{"compound": "Ru₂Si", "space_group": "C2/m, no. 12", "method": "PBEsol", "density of states N(E) averaged over approximately EF ± 0.4 eV [states/eV per atom]": 0.675}
{"compound": "ZrIBr₂", "space_group": "Amm2, no. 38", "system": "Te(I) center, 1 of 8 replaced", "method": "rVV10", "density of states N(E) averaged over approximately EF ± 0.4 eV [states/eV per atom]": 0.406}